Calculated properties

crystal  symmetry  system  functional  remark  result
Ni4Dy3Si4  Immm, orthorhombic  -  DFT-r2SCAN  -  formation enthalpy -0.87 eV atom⁻¹
(211) TiZrPb2O6 surface  P4mm, tetragonal  -  DFT-r2SCAN  -  γ_surf 0.96 J m-2
ZnSbBr  Cmcm  -  rev-vdW-DF2  -  formation enthalpy -0.42 eV atom⁻¹
MgZn2Se3  Cc  -  DFT-r2SCAN  -  magnetization M 0.00 Bohr magnetons per atom
spinel Fe2CdO4  Fd-3m, cubic  -  r2SCAN+U+rVV10  -  V/N 11.8 Å^3/atom
MgTeO4  P21/c, monoclinic  -  HSE06+D3  -  magnetization M 0.00 Bohr magnetons per atom
ZrHf3N4  P63/mmc, hexagonal  -  DFT-r2SCAN  -  G 173 GPa; Young's modulus 429 GPa
murdochite-type MnMg6O8  -  -  DFT-HSE06  -  theoretical band gap Eg 4.46 eV
SnMg2O4  Pbam, orthorhombic  -  first-order quasi-harmonic phonons in HSE06 (with r2SCAN's k-mesh correction)  -  quasi-harmonic atomic volume at 300 K (HSE06) 11.19 Å^3/atom; degree of cancellation of the positive part of the thermal expansion by negative-γ phonon modes at 300 K with the HSE06 hybrid functional 0.00 %
Na5AgGe2S7  C2/c  -  DFT-r2SCAN  -  formation enthalpy -0.97 eV atom⁻¹
RuMgLa2O6  R-3, rhombohedral  N at an interstitial site (N_i)  DFT-r2SCAN  for that concentration alone  binding energy of a single interstitial N atom -3.20 eV
MoW11Zn12O48  C2, monoclinic  -  r2SCANh  -  magnetization M 0.00 Bohr magnetons per atom
Ni5Fe4  P4/mmm, tetragonal  -  DFT-r2SCAN  -  V/N 11.1 Å^3/atom
In32As32F  P-43m, cubic  without spin polarization  DFT-r2SCAN  -  formation enthalpy -0.16 eV atom⁻¹
(101) NbSi surface  Cmcm, orthorhombic  slab: large  DFT-r2SCAN  -  meta-GGA (r2SCAN) adsorption energy for *H -0.098 eV
CsI2  I4/mmm, tetragonal  -  r2SCAN+rVV10  -  theoretical band gap Eg 1.74 eV